DFT results

Crystal, Space group, Case, Theory, Remark, Result, experiment
Ag₃Cu₃Sn₂, #99, "-4.5% biaxial strain parallel to (001), zero out-of-plane strain", DFT (r2SCAN), -, average nearest-neighbor distance 2.661 angstrom; minimum distance from Sn to its nearest neighbors 2.708 angstrom; distance from Sn to its farthest first-shell neighbor 3.553 angstrom, -
MgZn4O5, R3m, -, DFT-PBE, -, electron effective mass 0.18 m_e, -
ordered In₀.₅GaAl₀.₅O₃, #146, biaxially strained by -1.5% in the (0001) plane, DFT-PBEsol, -, electron effective mass 0.25 m_e, -
MnFePd3Ni3, Pmmm, "+2.4% uniaxial strain along [010], other dimensions held", DFT-PBEsol, -, net magnetic moment μ 1.23 μB per atom, -
ordered Ga₀.₅Sc₀.₅N, #115, -, PET-OMAD-S (machine-learned potential), -, atomic volume 12.8 A^3/atom, -
Hf₂N₃Nb, #139, -, WC, -, N(E) within ~0.2 eV of EF 0.320 states/eV per atom, -
Bi₂GeTe₄, #166, biaxially strained by -2% in the (0001) plane, DFT (LDA), -, strain energy 6.225 meV atom⁻¹; avg. in-plane stress (+ = tension) -1.623 GPa, -
Ga4SbP4As, R3m, -, DFT-PBEsol, -, ρ 4.467 g/cc; average nearest-neighbor distance 2.394 angstrom; unit cell dimension a 3.876 angstrom; c 51.39 angstrom; mean Sb-site bond distance (CN = 4) 2.735 angstrom, -
Mn2AsCl, P-6m2, -, DFT (LDA), -, directionally averaged hole effective mass (harmonic mean) 0.775 m_e; maximum atom-resolved spin moment 4.287 μB, -
hexagonal diamond Si, P63/mmc, -, DFT-PBEsol, doubtful: the gap is so narrow that the bands may be inverted, directionally averaged hole effective mass (harmonic mean) 0.263 m_e, Si (phase not stated): hole mass 0.16 m_e (lowest hole mass)
MnO, R-3m, -, DFT-PBE, -, maximum atom-resolved spin moment 4.043 μB, "ordered moment 4.7 μB (NaCl type, rhombohedrally distorted, for Mn)"
Co₃Si₄Ti₂, #164, -, DFT (LDA), doubtful: it includes the strain energy of another functional's geometry, E_f -0.51 eV/atom, -